bare Cu(111), tricarbonyl(trimethylenemethane)ruthenium adsorbed on a full inhibitor layer of hexanethiol (bound by HexSH → C6H13S* + ½ H2; 6.1 per nm²), 1.48 nm² cell, gas at 10 Pa
functional: transition-state theory on rev-vdW-DF2//r2SCAN+rVV10
remark: not checked against measurements; with estimated vibrations
log10 of the equilibrium fractional coverage by the intact molecule, ignoring reactions (250 °C): -12.3

bare TiN(100) surface, (1-ethyl-1,4-cyclohexadiene)(ethylbenzene)ruthenium adsorbed on a full inhibitor layer of pyridine (bound by pyridine → C5H4N* + ½ H2; 4.5 per nm²), 1.78 nm² supercell, gas pressure 10 Pa
functional: transition-state theory on r2SCAN+rVV10
remark: not checked against measurements; its electronic state is in doubt; with estimated vibrations
log10 of the equilibrium fractional coverage by the intact molecule, ignoring reactions (250 °C): -9.7